| Crystal | Space group | Case | Functional | Result |
|---|---|---|---|---|
| WMoS$_{3}$Se | #164 | P dopant on a Se site, 1 in 6 | r2SCAN+D3(BJ) | substitution energy 1.33 eV |
| InGa$_{4}$PSb$_{4}$ | #160 | neutral In-on-Sb antisite defect (site 2 of 4), 30-atom cell | r2SCAN | density of states within about 0.4 eV of the Fermi level 0.202 states/eV per atom |
| TaNb$_{3}$W$_{2}$C$_{3}$ | #156 | neutral W-on-Nb antisite defect (site 3 of 3), 36-atom cell | r2SCAN+SOC | density of states within about 0.4 eV of the Fermi level 0.364 states/eV per atom |
| Hf2ZrN | Cmmm | (100) surface, 4.8 Å film | HSE06 | work function 4.05 eV |
| Hf2RuAl3 | R-3m | neutral C interstitial, 24-atom cell | LDA | density of states within about 0.4 eV of the Fermi level 0.680 states/eV per atom |
| La$_{2}$YScO$_{6}$ | #146 | Ti dopant on a La site (site 2 of 2), 1 in 6 | r2SCAN | net spin moment of the cell 1 μB; largest spin moment on one atom 0.789 μB |
| Ni$_{3}$AgCo$_{2}$Sn$_{2}$ | #6 | - | r2SCAN | magnetic moment 0.45 μB/atom |
| Nb$_{2}$WSi$_{6}$ | #21 | neutral Nb-on-W antisite defect, 36-atom cell | r2SCAN+SOC | density of states within about 0.4 eV of the Fermi level 0.290 states/eV per atom |